According to AFQMC on cohesion (against r2SCAN+rVV10), BeLi<sub>2</sub>GeO<sub>4</sub> (C222<sub>1</sub>) has an auxiliary-field quantum Monte Carlo correction to the cohesive energy of -0.07 eV per atom.
According to AFQMC on the volume (with the RPA's size correction), Zr<sub>2</sub>MgYSrN<sub>5</sub> (R3m) has a V<sub>0</sub> (AFQMC) of 13.28 Å3/atom, an AFQMC volume correction of -0.6 % and a bulk modulus from auxiliary-field quantum Monte Carlo of 169 GPa.
According to DFT (r2SCAN), the ordered TiGe<sub>0.5</sub>Si<sub>1.5</sub> (111) surface (C222<sub>1</sub>) has a specific surface energy of 1.67 J m-2.
At the PBEsol+U+V level, Fe<sub>2</sub>Ni<sub>3</sub>Mg<sub>6</sub>O<sub>12</sub> (C2) (element: Fe) shows a mean U_LR of 5.65 eV, a metal–ligand Hubbard ⟨V⟩ (LR) of 0.86 eV and a d-orbital contribution to the valence band maximum from PBEsol+U+V of 13 %.
At the DFT (r2SCAN) level, W2MnB2 (Cmmm) shows an incompressibility of 273 GPa.
According to DFT (r2SCAN), Ga<sub>2</sub>PtCaO<sub>5</sub> (C2/m) has a crystal density of 7.33 g cm⁻³, an energy relative to competing phases of 119 meV per atom and an atomisation energy per atom of 4.99 eV per atom.
At the DFT (r2SCAN) level, Fe<sub>5</sub>Ni<sub>2</sub>Cu<sub>2</sub>O<sub>12</sub> (C2/m) shows a heat of formation of -1.28 eV per atom.
According to r2SCAN+rVV10, Si<sub>3</sub>PCl (P2<sub>1</sub>/m) has a heat of formation of -0.36 eV per atom.
At the DFT (r2SCAN) level, AlB<sub>3</sub>C<sub>3</sub> (P2<sub>1</sub>/c) shows a crystal density of 2.46 g cm⁻³, an energy relative to competing phases of 64 meV per atom and an atomisation energy per atom of 6.50 eV per atom.
At the r2SCAN+rVV10 level, LaZnSiSb (Cmm2) shows a cell volume per atom of 23.7 Å3/atom.
At the DFT (r2SCAN) level, SnZnNa<sub>2</sub> (Cmcm) shows a heat of formation of -0.21 eV per atom.
At the r2SCAN+U level, Ni3BIO8 (R-3m) shows a heat of formation of -1.09 eV per atom.